Computed values

- NbC (niobium monocarbide) (F-43m, no. 216), (110) slab, 10.2 Å thick layer: r2SCAN work function 3.87 eV [expt.: NbC (Fm-3m): work function = 3.8 eV]
- ilmenite-type MgSnO3 (R-3), (11-20) surface, 5.3 Å film: CHGNet 0.3.0 (machine-learned potential) surface energy 0.97 J/m²
- In3PAs2 (Imm2, no. 44), (010) slab, 19.2 Å thick layer: HSE06 ionization potential 5.28 eV
- WMoSeTe3 (P21/m, no. 11): HSE06@PBE calculated smallest direct gap 1.292 eV
- Hf12As2S19Se3 (R3, no. 146), dopant pair: middle: r2SCAN+D3(BJ) lattice constant a 12.64 Å, lattice constant c 17.60 Å, shortest distance between the two As atoms 5.884 Å
- SnSb2Te4 (R-3m, no. 166), 2D sheet, 1 ML: r2SCAN electron affinity 4.14 eV
- Cu2WS2Se2 (Fmm2, no. 42), 2D sheet, 2-layer: rev-vdW-DF2 (remark: doubtful) electron affinity 4.51 eV
- D019 trititanium aluminide, point defect Si_Al, on 1 of 6 sublattice sites: PBEsol substitution energy -0.92 eV
- In2Ga2AlSb5 (R3m, no. 160), (11-20) slab, 6.8 Å thick layer: PBE surface energy 0.41 J/m²
- IrO2 (iridium dioxide) (P42/mnm, no. 136), (100) slab, 11.2 Å thick layer: MACE-MPA-0 (machine-learned potential) surface energy 1.75 J/m²
- Ta2O5 (tantala) (Cmmm, no. 65), (010) slab, 6.5 Å thick layer: PBE0@PBE ionization potential 7.19 eV
- TiNbAl6 (C2/m, no. 12), neutral point defect v_Al (next to 8 Al, 3 Nb and 1 Ti), pure-element reservoirs, 24-atom supercell: PET-MAD-S 1.6 (machine-learned potential) formation energy 2.42 eV